DFT results

An O atom (bonded to 3 Ga at 1.85 to 2.00 Å) (the higher in coupling of 2 such) in amorphous Ga$_{2}$O$_{3}$ (a-Ga$_{2}$O$_{3}$) (quenched sample no. 5, free of defects) was studied in LAK on r²SCAN geometries (remark: such values missed their lab check; a learned potential made the glass), where its nuclear quadrupole coupling constant C_Q of ¹⁷O equals 5.95 MHz. Within LAK on r²SCAN geometries, an O atom (bonded to 2 In and 1 Ga at 1.84 to 2.57 Å) in amorphous InGaO_x (In/Ga = 2/1) (quenched sample no. 8, free of defects) (remark: such values missed their lab check; a learned potential made the glass) is found to have a nuclear quadrupole coupling constant C_Q of ¹⁷O of 4.16 MHz. Within HSE06 on r²SCAN geometries, an O atom (bonded to 3 Ga; 3.05 Å from the defect) at an O vacancy holding one H (charge -1; as H on metal; the missing O was bonded to 3 Ga; nearest metals Ga at 1.7 Å, Ga at 1.8 Å, Ga at 2.2 Å, In at 3.2 Å and Ga at 3.4 Å) in amorphous InGaO_x (In/Ga = 1/5) (remark: such values missed their lab check; a learned potential made the glass; metals trap two of the electrons, and in HSE06 such forms are almost never as stable as charge +1) is found to have a nuclear quadrupole coupling constant C_Q of ¹⁷O of 5.96 MHz. An O atom (bonded to 2 In and 1 Ga at 1.82 to 2.33 Å) in amorphous 3:2:1 indium-gallium-zinc oxide (quenched sample no. 5, free of defects) was studied in LAK on r²SCAN geometries (remark: such values missed their lab check; a learned potential made the glass), where its nuclear quadrupole coupling constant C_Q of ¹⁷O equals 5.09 MHz. Within LAK on r²SCAN geometries, an O atom (bonded to 1 In, 2 Ga and 1 Zn; 3.23 Å from the defect) at an O vacancy holding one H (charge -1; as H on metal; the missing O was bonded to 2 Ga and 2 Zn; nearest metals Ga at 1.6 Å, Zn at 1.7 Å, Zn at 2.0 Å, Ga at 2.5 Å and Zn at 3.4 Å) in amorphous InGaZnO$_{4}$ quenched at 3 K/ps (remark: such values missed their lab check; a learned potential made the glass; it may ionize in a larger cell; metals trap two of the electrons, and in HSE06 such forms are almost never as stable as charge +1) is found to have a nuclear quadrupole coupling constant C_Q of ¹⁷O of -3.10 MHz. An O atom (bonded to 2 Ga and 2 Zn; 3.87 Å from the defect) at interstitial H (charge -1; as H on metal; nearest metals Zn at 1.6 Å, Zn at 1.8 Å, Zn at 3.1 Å, Zn at 3.2 Å and Ga at 3.3 Å) in amorphous GaZnO_x (Ga/Zn = 1/5) was studied in HSE06 on r²SCAN geometries (remark: such values missed their lab check; a learned potential made the glass; usually not the lowest form at this charge; the sign means little, as η is near 1), where its nuclear quadrupole coupling constant C_Q of ¹⁷O equals -4.00 MHz. An O atom (bonded to 2 In and 2 Zn; 3.15 Å from the defect) at an O vacancy holding one H (charge +1; as H on metal; the missing O was bonded to 4 Zn; nearest metals Zn at 1.9 Å, Zn at 1.9 Å, Zn at 2.0 Å, Zn at 2.5 Å and Zn at 3.5 Å) in amorphous InZnO_x (In/Zn = 1/2) was studied in DFT (r2SCAN) (remark: such values missed their lab check; a learned potential made the glass), where its nuclear quadrupole coupling constant C_Q of ¹⁷O equals -2.34 MHz and its η (EFG) equals 0.69. An O atom (bonded to 3 In and 1 Zn at 2.09 to 2.24 Å) in amorphous In-Zn oxide (In:Zn = 2:1) (defect-free, quenched sample 7) was studied in LAK on r²SCAN geometries (remark: such values missed their lab check; a learned potential made the glass), where its nuclear quadrupole coupling constant C_Q of ¹⁷O equals 3.64 MHz. Within LAK on r²SCAN geometries, an O atom (bonded to 4 Zn at 1.93 to 2.49 Å) in amorphous In-Zn oxide (In:Zn = 1:5) (defect-free, quenched sample 3) (remark: such values missed their lab check; a learned potential made the glass) is found to have a nuclear quadrupole coupling constant C_Q of ¹⁷O of 3.33 MHz. Within DFT (r2SCAN), an O atom (bonded to 1 In and 2 Ga; 3.40 Å from the defect) at interstitial H (charge +1; as a hydroxyl; nearest metals Ga at 2.4 Å, In at 2.8 Å, Ga at 2.8 Å, Ga at 3.0 Å and In at 3.1 Å) in amorphous 1:4:1 indium-gallium-zinc oxide (remark: such values missed their lab check; a learned potential made the glass) is found to have a nuclear quadrupole coupling constant C_Q of ¹⁷O of 5.32 MHz and a η (EFG) of 0.06. Within LAK on r²SCAN geometries, an O atom (bonded to 2 Ga and 1 Zn at 1.82 to 1.95 Å) in amorphous In-Ga-Zn oxide (In:Ga:Zn = 1:3:6) (defect-free, quenched sample 6) (remark: such values missed their lab check; a learned potential made the glass) is found to have a nuclear quadrupole coupling constant C_Q of ¹⁷O of 3.71 MHz. Within r²SCAN with semicore states, an O atom (bonded to 2 Ga and 1 Zn at 1.86 to 1.97 Å) in amorphous Ga-Zn oxide (Ga:Zn = 2:1) (defect-free, quenched sample 6) (remark: such values missed their lab check; a learned potential made the glass) is found to have a nuclear quadrupole coupling constant C_Q of ¹⁷O of 5.34 MHz. An O atom (bonded to 3 In; to 4 In without the defect; 1.53 Å from the defect) at an O vacancy holding one H (charge -1; as H on metal; the missing O was bonded to 3 In and 1 Ga; nearest metals Ga at 1.9 Å, In at 2.4 Å, In at 2.6 Å, In at 2.7 Å and In at 3.1 Å) in amorphous InGaO_x (In/Ga = 1/1) was studied in LAK on r²SCAN geometries (remark: such values missed their lab check; a learned potential made the glass; it may ionize in a larger cell; metals trap two of the electrons, and in HSE06 such forms are almost never as stable as charge +1; includes a lasting rearrangement of the glass), where its nuclear quadrupole coupling constant C_Q of ¹⁷O equals 4.57 MHz. Within HSE06 on r²SCAN geometries, an O atom (bonded to 3 In and 1 Ga; 3.84 Å from the defect) at interstitial H (charge -1; as H on metal; nearest metals Zn at 1.9 Å, In at 1.9 Å, In at 2.1 Å, In at 3.1 Å and In at 3.2 Å) in amorphous In-Ga-Zn oxide (In:Ga:Zn = 3:1:1) (remark: such values missed their lab check; a learned potential made the glass; usually not the lowest form at this charge; includes a lasting rearrangement of the glass) is found to have a nuclear quadrupole coupling constant C_Q of ¹⁷O of 2.77 MHz. Within LAK on r²SCAN geometries, an O atom (bonded to 1 In, 1 Ga and 1 Zn; 2.71 Å from the defect) at interstitial H (charge -1; as H on metal; nearest metals Ga at 1.6 Å, Zn at 1.9 Å, Zn at 3.1 Å, In at 3.2 Å and In at 3.3 Å) in amorphous 2:1:3 indium-gallium-zinc oxide (remark: such values missed their lab check; a learned potential made the glass; usually not the lowest form at this charge; includes a lasting rearrangement of the glass) is found to have a nuclear quadrupole coupling constant C_Q of ¹⁷O of 2.93 MHz. Within LAK on r²SCAN geometries, an O atom (bonded to 2 Ga and 2 Zn at 1.85 to 2.15 Å) (the lower in coupling of 2 such) in amorphous GaZnO_x (Ga/Zn = 1/1) (quenched sample no. 3, free of defects) (remark: such values missed their lab check; a learned potential made the glass) is found to have a nuclear quadrupole coupling constant C_Q of ¹⁷O of -2.59 MHz. Within r²SCAN with semicore states, an O atom (bonded to 1 In, 1 Ga and 1 Zn at 1.93 to 2.10 Å) in amorphous 2:1:2 indium-gallium-zinc oxide (quenched sample no. 7, free of defects) (remark: such values missed their lab check; a learned potential made the glass) is found to have a nuclear quadrupole coupling constant C_Q of ¹⁷O of 3.11 MHz. An O atom (bonded to 3 In and 1 Zn; 3.45 Å from the defect) at an O vacancy holding two H (charge +2; as one H on metal and a hydroxyl; the missing O was bonded to 2 In and 1 Ga; nearest metals Ga at 1.8 Å, In at 2.0 Å, In at 2.3 Å, In at 3.2 Å and In at 3.5 Å) in amorphous In-Ga-Zn oxide (In:Ga:Zn = 10:1:1) was studied in DFT (r2SCAN) (remark: such values missed their lab check; a learned potential made the glass; the sign means little, as η is near 1), where its nuclear quadrupole coupling constant C_Q of ¹⁷O equals 2.33 MHz and its η (EFG) equals 0.91. Within DFT (r2SCAN), an O atom (bonded to 1 In, 1 Ga and 1 Zn; 3.09 Å from the defect) at an O vacancy holding two H (charge 0; as two H on metals; the missing O was bonded to 2 In, 1 Ga and 1 Zn; nearest metals In at 2.0 Å, In at 2.2 Å, Ga at 2.3 Å, Zn at 2.8 Å and Ga at 3.3 Å) in amorphous 3:1:2 indium-gallium-zinc oxide (remark: such values missed their lab check; a learned potential made the glass; includes a lasting rearrangement of the glass) is found to have a nuclear quadrupole coupling constant C_Q of ¹⁷O of 5.52 MHz and a η (EFG) of 0.25. An O atom (bonded to 4 In; 2.34 Å from the defect) at interstitial H (charge -1; as H on metal; nearest metals In at 1.8 Å, In at 1.9 Å, In at 2.9 Å, In at 3.2 Å and In at 3.3 Å) in amorphous In-Ga oxide (In:Ga = 3:1) was studied in HSE06 on r²SCAN geometries (remark: such values missed their lab check; a learned potential made the glass; usually not the lowest form at this charge), where its nuclear quadrupole coupling constant C_Q of ¹⁷O equals 3.74 MHz. An O atom (bonded to 3 In and 1 Zn; 3.25 Å from the defect) at an O vacancy (charge 0; the missing O was bonded to 4 Zn; nearest metals Zn at 1.6 Å, Zn at 1.6 Å, Zn at 1.7 Å, Zn at 2.1 Å and Ga at 3.5 Å) in amorphous 5:1:6 indium-gallium-zinc oxide was studied in LAK on r²SCAN geometries (remark: such values missed their lab check; a learned potential made the glass), where its nuclear quadrupole coupling constant C_Q of ¹⁷O equals 1.55 MHz. An O atom (bonded to 3 In and 1 Zn; 2.71 Å from the defect) at an O vacancy holding one H (charge +1; as H on metal; the missing O was bonded to 3 In; nearest metals In at 2.0 Å, In at 2.3 Å, In at 2.3 Å, Zn at 3.0 Å and In at 3.4 Å) in amorphous InZnO_x (In/Zn = 5/1) was studied in LAK on r²SCAN geometries (remark: such values missed their lab check; a learned potential made the glass), where its nuclear quadrupole coupling constant C_Q of ¹⁷O equals -1.02 MHz. An O atom (bonded to 3 In and 1 Zn at 1.96 to 2.23 Å) in amorphous In-Ga-Zn oxide (In:Ga:Zn = 2:1:1) (defect-free, quenched sample 8) was studied in r²SCAN with semicore states (remark: such values missed their lab check; a learned potential made the glass), where its nuclear quadrupole coupling constant C_Q of ¹⁷O equals -2.32 MHz. An O atom (bonded to 1 Ga and 3 Zn at 1.81 to 2.21 Å) in amorphous GaZnO_x (Ga/Zn = 1/2) (quenched sample no. 4, free of defects) was studied in r²SCAN with semicore states (remark: such values missed their lab check; a learned potential made the glass), where its nuclear quadrupole coupling constant C_Q of ¹⁷O equals -3.37 MHz. Within LAK on r²SCAN geometries, an O atom (neighbours Ga at 1.81 Å (which has 4 O), Ga at 1.90 Å (3 O), Zn at 1.96 Å (4 O); 3.1 Å from the defect) at an O vacancy (charge 0; the missing O was bonded to 3 Ga; nearest metals Ga at 1.5 Å, Ga at 1.5 Å, Ga at 2.4 Å, Ga at 2.9 Å and Ga at 3.3 Å) in amorphous GaZnO_x (Ga/Zn = 5/1) (remark: such values missed their lab check; a learned potential made the glass) is found to have a nuclear quadrupole coupling constant C_Q of ¹⁷O of 5.09 MHz and a η (EFG) of 0.39. An O atom (bonded to 1 In and 3 Zn; 3.79 Å from the defect) at interstitial H (charge -1; as a hydroxyl; nearest metals Ga at 2.3 Å, Zn at 2.4 Å, In at 3.0 Å, Ga at 3.1 Å and In at 3.1 Å) in amorphous 1:1:2 indium-gallium-zinc oxide was studied in DFT (r2SCAN) (remark: such values missed their lab check; a learned potential made the glass; it may ionize in a larger cell; metals trap two of the electrons, and in HSE06 such forms are almost never as stable as charge +1), where its nuclear quadrupole coupling constant C_Q of ¹⁷O equals 2.55 MHz and its η (EFG) equals 0.47. Within HSE06 on r²SCAN geometries, an O atom (bonded to 1 Ga and 3 Zn; 3.68 Å from the defect) at an O vacancy (charge 0; the missing O was bonded to 3 Zn; nearest metals Zn at 1.6 Å, Zn at 1.7 Å, Zn at 2.1 Å, Zn at 3.0 Å and Zn at 3.0 Å) in amorphous 1:1:4 indium-gallium-zinc oxide (remark: such values missed their lab check; a learned potential made the glass) is found to have a nuclear quadrupole coupling constant C_Q of ¹⁷O of -2.95 MHz. An O atom (bonded to 1 In and 3 Ga; 3.64 Å from the defect) at an O vacancy (charge +2; the missing O was bonded to 2 Ga; nearest metals Ga at 2.2 Å, Ga at 2.7 Å, Ga at 2.9 Å, In at 3.4 Å and In at 3.5 Å) in amorphous InGaO_x (In/Ga = 1/2) was studied in HSE06 on r²SCAN geometries (remark: such values missed their lab check; a learned potential made the glass), where its nuclear quadrupole coupling constant C_Q of ¹⁷O equals -4.43 MHz. Within LAK on r²SCAN geometries, an O atom (bonded to 1 In and 2 Ga; 3.34 Å from the defect) at an O vacancy holding one H (charge -1; as H on metal; the missing O was bonded to 2 In and 2 Ga; nearest metals In at 1.6 Å, In at 2.1 Å, Ga at 2.2 Å, Ga at 2.3 Å and Zn at 3.4 Å) in amorphous 2:3:1 indium-gallium-zinc oxide (remark: such values missed their lab check; a learned potential made the glass; metals trap two of the electrons, and in HSE06 such forms are almost never as stable as charge +1) is found to have a nuclear quadrupole coupling constant C_Q of ¹⁷O of 3.41 MHz. An O atom (bonded to 1 In and 2 Ga; 3.41 Å from the defect) at interstitial H (charge -1; as a hydroxyl; nearest metals Zn at 2.3 Å, Zn at 2.4 Å, Ga at 2.6 Å, Zn at 2.8 Å and Ga at 3.1 Å) in amorphous 1:2:1 indium-gallium-zinc oxide was studied in LAK on r²SCAN geometries (remark: such values missed their lab check; a learned potential made the glass; metals trap two of the electrons, and in HSE06 such forms are almost never as stable as charge +1), where its nuclear quadrupole coupling constant C_Q of ¹⁷O equals 5.64 MHz. Within HSE06 on r²SCAN geometries, an O atom (bonded to 3 In and 1 Zn; 2.62 Å from the defect) at an O vacancy (charge +2; the missing O was bonded to 3 In; nearest metals In at 2.3 Å, In at 2.5 Å, In at 2.8 Å, In at 3.0 Å and In at 3.1 Å) in amorphous 4:1:1 indium-gallium-zinc oxide (remark: such values missed their lab check; a learned potential made the glass) is found to have a nuclear quadrupole coupling constant C_Q of ¹⁷O of -3.70 MHz. Within HSE06 on r²SCAN geometries, an O atom (bonded to 2 In, 1 Ga and 1 Zn; 2.69 Å from the defect) at an O vacancy with one H 3.8 Å away (charge -1; as H on metal; the missing O was bonded to 1 Ga and 2 Zn; the metals nearest to the vacant site are In at 1.6 Å, In at 1.8 Å, Zn at 1.9 Å, Zn at 3.5 Å and In at 3.6 Å) in amorphous 5:1:3 indium-gallium-zinc oxide (remark: such values missed their lab check; a learned potential made the glass; it may ionize in a larger cell; metals trap two of the electrons, and in HSE06 such forms are almost never as stable as charge +1) is found to have a nuclear quadrupole coupling constant C_Q of ¹⁷O of -3.41 MHz.